According to r2SCAN+rVV10, monoclinic Ag3IrBr2Cl6 (C2/m) has a formation energy per atom of -0.61 eV atom⁻¹.
According to r2SCAN, La3Au8In3 (Immm) has a (ρλ)_max (worst transport axis) of 26.6 ×10⁻¹⁶ Ω m².
At the r2SCAN level, Rh3PtZn4 (P4/mmm) shows an unscreened Drude ħω_p of 6.09 eV, a minimum principal-axis bare plasma energy ħω_p,min of 5.17 eV, a lowest plasmon energy ħω_pl of 19.24 eV, a plasmonic FOM (−Re ε/Im ε) at 633 nm of 0.14, a solar absorptance of an opaque sample of 36 % and a luminous transmittance of a 10 nm thick film of 27 %.
According to r2SCAN, orthorhombic rhodium arsenide RhAs2 (Pnnm) has a 44 component of the elastic stiffness tensor in Voigt notation of 62.0 GPa, a 55 component of the elastic stiffness tensor in Voigt notation of 115 GPa and a 66 component of the elastic stiffness tensor in Voigt notation of 116 GPa.